[r2SCAN meta-GGA] m-HfO2, Hf-site Co (Co(Hf)), spin magnetic moments of 3 and 2 μB in charge states +2 and +1, respectively, metastable in charge state +1 (remark: the same atoms are lower as another defect; the spin is unsure; one charge would lose its carrier to a band; the host also self-traps holes; such energies were too low in their lab check): vertical photoionization energy (hole release from charge +2) = 0.44 eV